HSE06 hybrid DFT run on Co9AgCu2 (space group P-1) finished: density of states within about 0.4 eV of the Fermi level = 0.288 states/eV per atom, spin polarisation near the Fermi level = -28.21 %, largest spin moment on one atom = 2.108 μB
r2SCAN meta-GGA run on Zn4Ga2N (space group I41/amd) finished: density of states within about 0.4 eV of the Fermi level = 0.217 states/eV per atom
DFT (PBEsol) run on La2ScNi9 (space group R-3m), lattice parameters set to La2YNi9 values finished: density of states within about 0.4 eV of the Fermi level = 1.002 states/eV per atom
DFT-LDA run on FeNi2B (space group Pnma), biaxial ε_∥ = +1%, (001) plane finished: density of states within about 0.4 eV of the Fermi level = 0.811 states/eV per atom, spin polarisation near the Fermi level = -47.94 %, largest spin moment on one atom = 2.238 μB
DFT (PBEsol) run on MoWPt4Si6 (space group Pm) finished: density of states within about 0.4 eV of the Fermi level = 0.210 states/eV per atom
r2SCAN meta-GGA run on MnCo3Ga2 (space group P-3m1), ε_[1-100] = +2.4%, uniaxial finished: density of states within about 0.4 eV of the Fermi level = 0.617 states/eV per atom, spin polarisation near the Fermi level = 16.89 %, largest spin moment on one atom = 3.286 μB, energy relative to the unstrained cell = 4.381 meV/atom, uniaxial stress, positive in tension = 5.199 GPa
r2SCAN meta-GGA run on Ag12CuIn3 (space group P4/mmm) finished: density of states within about 0.4 eV of the Fermi level = 0.292 states/eV per atom
v2-sregTM run on VSn3Se8 (space group P-3m1) finished: density of states within about 0.4 eV of the Fermi level = 0.519 states/eV per atom, spin polarisation near the Fermi level = 41.69 %, largest spin moment on one atom = 1.335 μB
HSE06 hybrid DFT run on HfFe6Ge4Si2 (space group P6/mmm) (remark: doubtful: this method may have relaxed the cell to another structure than the given one) finished: density of states within about 0.4 eV of the Fermi level = 0.256 states/eV per atom, largest spin moment on one atom = 2.886 μB
HSE06 hybrid DFT run on VO (space group F-43m) (remark: not the ground state) finished: density of states within about 0.4 eV of the Fermi level = 0.340 states/eV per atom, spin polarisation near the Fermi level = -15.04 %, largest spin moment on one atom = 1.875 μB, energy relative to the R-3m structure = -411.0 meV/atom
r2SCAN meta-GGA run on HfTiCo2B6 (space group C2/m) finished: density of states within about 0.4 eV of the Fermi level = 0.229 states/eV per atom
r2SCAN meta-GGA run on In5GaN3As3 (space group P3m1), under an applied pressure of 5 GPa finished: density of states within about 0.4 eV of the Fermi level = 0.264 states/eV per atom
DFT-LDA run on ScICl (space group P1), biaxial ε_∥ = -0.75%, (001) plane (remark: doubtful: the average over energy may be far from the value at the Fermi level itself, and can even change the other way) finished: density of states within about 0.4 eV of the Fermi level = 0.704 states/eV per atom
DFT (PBEsol) run on Ba2SrCu3In9 (space group Fmm2), lattice parameters set to Ba2SrAu3In9 values finished: density of states within about 0.4 eV of the Fermi level = 0.456 states/eV per atom
r2SCAN+D3(BJ)-ATM run on Ti3Si2O (space group C2/m) finished: density of states within about 0.4 eV of the Fermi level = 0.579 states/eV per atom
HSE03 run on Mo3GaC2 (space group P63/mmc), lattice parameters set to Nb3GaC2 values finished: density of states within about 0.4 eV of the Fermi level = 0.614 states/eV per atom
SOGGA run on Cd4Zn2S3Se3 (space group C2/m) finished: density of states within about 0.4 eV of the Fermi level = 0.213 states/eV per atom
PBEsol+D3(BJ) run on C14H10N4Te4 (space group P-1), at 1 GPa finished: density of states within about 0.4 eV of the Fermi level = 0.127 states/eV per atom
DFT (PBEsol) run on MnCoB2 (space group Pmc21), at 6 GPa finished: density of states within about 0.4 eV of the Fermi level = 0.720 states/eV per atom, spin polarisation near the Fermi level = -25.39 %, shear modulus (Hill average) = 166.3 GPa, Young's modulus (Hill average) = 426.4 GPa, largest spin moment on one atom = 1.503 μB, Poisson's ratio (Hill average) = 0.282
vdW-DF-cx run on Ti8SiC3 (space group R-3m), biaxial ε_∥ = +2.4%, (10-10) plane finished: density of states within about 0.4 eV of the Fermi level = 0.744 states/eV per atom
r2SCAN-L run on Ta2CoIrGe2 (space group Pmc21), +2.4% biaxial strain in the (100) plane (remark: doubtful: the average over energy may be far from the value at the Fermi level itself, and can even change the other way) finished: density of states within about 0.4 eV of the Fermi level = 0.431 states/eV per atom
r2SCAN meta-GGA run on BaMoWO6 (space group P-31m) finished: density of states within about 0.4 eV of the Fermi level = 0.464 states/eV per atom, largest spin moment on one atom = 1.148 μB, energy relative to the P312 order = 57.32 meV/atom
HSE06 hybrid DFT run on Fe2Ga2O5 (space group P-3m1), spin-paired calculation finished: density of states within about 0.4 eV of the Fermi level = 0.574 states/eV per atom
r2SCAN meta-GGA run on FePtCo14 (space group Amm2) finished: density of states within about 0.4 eV of the Fermi level = 0.756 states/eV per atom, spin polarisation near the Fermi level = -66.05 %, largest spin moment on one atom = 3.029 μB
HSE06 hybrid DFT run on Nb2MoWO10 (space group P-4m2) finished: density of states within about 0.4 eV of the Fermi level = 0.220 states/eV per atom
BEEF-vdW run on Co5Cu2Al7 (space group Cmmm) finished: density of states within about 0.4 eV of the Fermi level = 0.494 states/eV per atom, spin polarisation near the Fermi level = -1.37 %, largest spin moment on one atom = 0.303 μB
r2SCAN meta-GGA run on Zr3NbAl2C2 (space group P-3m1), 17% unlike-species pairs, P-3m1 ordering finished: density of states within about 0.4 eV of the Fermi level = 0.355 states/eV per atom, energy relative to the P3m1 order = -0.170 meV/atom
HSE06 hybrid DFT run on TaNb (space group P4/nmm) finished: density of states within about 0.4 eV of the Fermi level = 1.129 states/eV per atom
r2SCAN meta-GGA run on Sb3Se4 (space group P63/m) finished: density of states within about 0.4 eV of the Fermi level = 0.432 states/eV per atom
r2SCAN meta-GGA run on Fe9Co2Mn (space group P4/mmm) finished: density of states within about 0.4 eV of the Fermi level = 0.611 states/eV per atom, spin polarisation near the Fermi level = -56.04 %, shear modulus (Hill average) = 86.96 GPa, Young's modulus (Hill average) = 224.2 GPa, elastic constant C11 = 303.8 GPa, elastic constant C12 = 82.37 GPa
PBEsol+SOC run on CoRu5Sn6 (space group C2/m) finished: density of states within about 0.4 eV of the Fermi level = 1.082 states/eV per atom, largest spin moment on one atom = 1.090 μB, largest orbital moment on one atom, in size = 0.115 μB
r2SCAN+SOC run on MgHfPtZn (space group P4/nmm) finished: density of states within about 0.4 eV of the Fermi level = 0.384 states/eV per atom